CCSD(T)//ωB97X-D3(BJ) run on gas-phase negative ion formation via e⁻ + Ge(O)H2 → Ge(O)H⁻ + H (remark: not checked against measurements) finished: Eth (thermochemical, 0 K) = 0.77 eV
B2GP-PLYP-D3(BJ)//ωB97X-D3(BJ) run on gas-phase dissociative ionization e⁻ + Si(OMe)3(OtBu) → Si(OMe)2(OtBu)⁺ + OCH3 + 2 e⁻ (remark: not checked against measurements) finished: Eth (thermochemical, 0 K) = 11.04 eV
PBE0-D3(BJ)//ωB97X-D3(BJ) run on gas-phase dissociative ionization e⁻ + AlHMe → AlH + CH3⁺ + 2 e⁻ (remark: not checked against measurements) finished: Eth (thermochemical, 0 K) = 12.06 eV
B2GP-PLYP-D3(BJ)//ωB97X-D3(BJ) run on gas-phase dissociative electron attachment e⁻ + In(EtCp)Me → InMe⁻ + EtCp (remark: not checked against measurements) finished: Eth (thermochemical, 0 K) = 1.12 eV
CCSD(T)//ωB97X-D3(BJ) run on electron-induced heterolysis NiO(OH) → NiO⁺ + OH⁻ in the gas phase (remark: not checked against measurements) finished: Eth (thermochemical, 0 K) = 10.71 eV
PBE0-D3(BJ)//ωB97X-D3(BJ) run on gas-phase ion-pair formation e⁻ + Mg(NH2)(OiPr) → Mg(NH2)⁻ + OiPr⁺ (rearranged) + e⁻ (remark: not checked against measurements) finished: Eth (thermochemical, 0 K) = 8.54 eV
r²SCAN-D4//ωB97X-D3(BJ) run on the gas-phase dissociative electron attachment e⁻ + SiH3(OAc) → SiH2(OAc) + H⁻ (remark: not checked against measurements) finished: Eth (thermochemical, 0 K) = 3.09 eV
r²SCAN-D4//ωB97X-D3(BJ) run on gas-phase dissociative ionization e⁻ + AlMe2(nPr) → AlMe2 + nPr⁺ (rearranged) + 2 e⁻ (remark: not checked against measurements) finished: Eth (thermochemical, 0 K) = 10.26 eV
ωB97M-V//ωB97X-D3(BJ) run on gas-phase dissociative ionization e⁻ + Fe(OH)(Me-amd) → Fe(OH) + Me-amd⁺ (rearranged) + 2 e⁻, Me-amd: N,N'-dimethylacetamidinato (remark: not checked against measurements; a ground state's spin is unsure) finished: Eth (thermochemical, 0 K) = 12.36 eV
PBE0-D3(BJ)//ωB97X-D3(BJ) run on the gas-phase dissociative electron attachment e⁻ + Al(NEt2)2 → Al(NEt2) + NEt2⁻ (remark: not checked against measurements) finished: Eth (thermochemical, 0 K) = 1.35 eV
r²SCAN-D4//ωB97X-D3(BJ) run on the gas-phase dissociative ionization e⁻ + Fe(CO)3(SMe2) → Fe(CO)2(SMe2) + CO⁺ + 2 e⁻ (remark: not checked against measurements; a ground state's spin is unsure) finished: Eth (thermochemical, 0 K) = 15.64 eV
ωB97M-V//ωB97X-D3(BJ) run on gas-phase negative ion formation via e⁻ + CdI2 → CdI⁻ + I (remark: not checked against measurements) finished: Eth (thermochemical, 0 K) = 0.47 eV
r²SCAN-D4//ωB97X-D3(BJ) run on gas-phase dissociative ionization e⁻ + InCl2(dmae) → InCl(dmae) + Cl⁺ + 2 e⁻, dmae: 2-dimethylaminoethoxo (remark: not checked against measurements) finished: Eth (thermochemical, 0 K) = 16.99 eV
CCSD(T)//ωB97X-D3(BJ) run on gas-phase dissociative ionization e⁻ + SiCl(OMe) → Si(OMe) + Cl⁺ + 2 e⁻ (remark: not checked against measurements) finished: Eth (thermochemical, 0 K) = 17.52 eV
B2GP-PLYP-D3(BJ)//ωB97X-D3(BJ) run on dissociative attachment process e + LaOF → F⁻ + LaO in the gas phase (remark: not checked against measurements) finished: Eth (thermochemical, 0 K) = 2.68 eV
ωB97M-V//ωB97X-D3(BJ) run on the gas-phase dissociative electron attachment e⁻ + WCp2H2 → WCpH2⁻ + Cp (remark: not checked against measurements) finished: Eth (thermochemical, 0 K) = 4.56 eV
B2GP-PLYP-D3(BJ)//ωB97X-D3(BJ) run on electron-induced heterolysis W(CO)4(PF3) → W(CO)4⁺ + PF3⁻ in the gas phase (remark: not checked against measurements) finished: Eth (thermochemical, 0 K) = 10.58 eV
ωB97M-V//ωB97X-D3(BJ) run on dissociative attachment process e + ZrCl4(NH3) → Cl⁻ + ZrCl3(NH3) in the gas phase (remark: not checked against measurements) finished: Eth (thermochemical, 0 K) = 1.15 eV
PBE0-D3(BJ)//ωB97X-D3(BJ) run on ionizing electron–SiF3(OCH2CF3) collision in the gas phase that yields the SiF3 cation, a neutral OCH2CF3 fragment and 2 free electrons (remark: not checked against measurements) finished: Eth (thermochemical, 0 K) = 14.32 eV
PBE0-D3(BJ)//ωB97X-D3(BJ) run on SnI⁺ formation from gas-phase SnFI (e⁻ + SnFI → SnI⁺ + F + 2e⁻) (remark: not checked against measurements) finished: Eth (thermochemical, 0 K) = 11.85 eV
B2GP-PLYP-D3(BJ)//ωB97X-D3(BJ) run on the gas-phase dissociative electron attachment e⁻ + MoPhCl5 → MoPhCl4⁻ + Cl (remark: not checked against measurements) finished: Eth (thermochemical, 0 K) = -2.14 eV
PBE0-D3(BJ)//ωB97X-D3(BJ) run on gas-phase dissociative electron attachment e⁻ + TiCpF2 → TiCpF⁻ + F (remark: not checked against measurements; a ground state's spin is unsure) finished: Eth (thermochemical, 0 K) = 5.52 eV
PBE0-D3(BJ)//ωB97X-D3(BJ) run on the gas-phase dissociative electron attachment e⁻ + InCl(PH3) → In(PH3)⁻ + Cl (remark: not checked against measurements) finished: Eth (thermochemical, 0 K) = 3.99 eV
CCSD(T)//ωB97X-D3(BJ) run on gas-phase dissociative ionization e⁻ + GaMe(OAc) → Ga(OAc) + CH3⁺ + 2 e⁻ (remark: not checked against measurements) finished: Eth (thermochemical, 0 K) = 10.86 eV